First-principles data

With HISS, we obtain for Ta2PdS6 in C2/m a density of states within about 0.4 eV of the Fermi level of 0.018 states/eV per atom.
With DFT-LDA, we obtain for As substituting for P (site 1 of 2) in La4SbP2Se in P2/m (1 in 8) a density of states within about 0.4 eV of the Fermi level of 0.293 states/eV per atom.